Computed values

Crystal	Space group	Case	Method	Remark	Energy barrier for dissociative chemisorption of H2O(g) with the chosen functional [eV]
Ga3RhO6	P21/m	(100) surface	the study of a molecule's splitting in DFT (r2SCAN, on a path from the gas that only a learned potential relaxed)	on (100)	0.00
Ga12O17	No. 12	(100) facet	DFT (r2SCAN)	on (100), with the saddle 0.65 eV below the gas	0.00